Formula  Symmetry  Case  Functional  Remark  E_rel (reference: P6/mmm ordering, 60% unlike pairs) [meV atom⁻¹]
Ru3GaGe2  P6/mmm  P6/mmm order with 30% unlike pairs  PET-OMAD-S (machine-learned potential)  doubtful: a label or description may not fit the structure that was computed  73.25